DFT results

1. α-AgGaO2, substitutional Ti impurity at the Ag site, substitution level 1/7: r2SCAN substitution energy E_sub -0.88 eV
2. CaO, substitutional As impurity at the O site, substitution level 1/16: LDA (remark: doubtful: it includes the strain energy of another functional's geometry) substitution energy E_sub 8.84 eV
3. InSiTe3 (P-31m), substitutional Ga impurity at the Te site, substitution level 1/18: r²SCAN+rVV10 (remark: doubtful) substitution energy E_sub 1.82 eV
4. CaRh6As4 (P-6m2), Sn substituting for As (9-fold site), 1 in 12: r²SCAN+SOC (remark: doubtful: it includes the strain energy of another functional's geometry) substitution energy E_sub 0.54 eV
5. Sc2Nb3Ge3 (Amm2), substitutional As impurity at the Ge site (site 2 of 4), substitution level 1/12: r2SCAN substitution energy E_sub -0.53 eV
6. Ca3Au4 (R-3), Ga substituting for Au (site 1 of 3), 1 in 16: GAM (remark: doubtful: it includes the strain energy of another functional's geometry) substitution energy E_sub 0.72 eV
7. Ir2ZnGa (Fm-3m), substitutional Si impurity at the Ga site, substitution level 1/8: r2SCAN substitution energy E_sub -0.71 eV
8. CsCl-type YAl, substitutional Ta impurity at the Y site, substitution level 1/16: SCAN (remark: doubtful: it includes the strain energy of another functional's geometry) substitution energy E_sub 2.26 eV
9. ζ-Cu10Sn3 (P6_3/m), substitutional Ge impurity at the Sn site, substitution level 1/6: PET-MAD-S 1.6 (machine-learned potential) substitution energy E_sub 0.21 eV
10. Mo4AlGeC2 (P-6m2), substitutional Ga impurity at the Ge site, substitution level 1/4: r²SCAN-L (remark: doubtful: it includes the strain energy of another functional's geometry) substitution energy E_sub -0.37 eV
11. Cu3Nb2O8 (P-1), Ge substituting for Nb, 1 in 4: r2SCAN (remark: not the ground state) substitution energy E_sub 5.50 eV
12. CoAgAl2 (I-4m2), substitutional Cu impurity at the Co site, substitution level 1/9: SOGGA (remark: doubtful: it includes the strain energy of another functional's geometry) substitution energy E_sub 0.21 eV
13. Mn2Fe4PdNi5 (P2/m), substitutional Re impurity at the Mn site, substitution level 1/4: PET-OMat-S (machine-learned potential) substitution energy E_sub 0.41 eV
14. Sc6SiS5 (C2/m), In substituting for Si, 1 in 4: HSE06 (remark: doubtful: it includes the strain energy of another functional's geometry) substitution energy E_sub 2.06 eV
15. ZnTe (P6_422), substitutional Pt impurity at the Zn site, substitution level 1/12: mBEEF (remark: doubtful: it includes the strain energy of another functional's geometry) substitution energy E_sub 1.00 eV
16. Bi2WO6 (Aea2), substitutional Mo impurity at the W site, substitution level 1/4: r²SCAN+rVV10 substitution energy E_sub 0.92 eV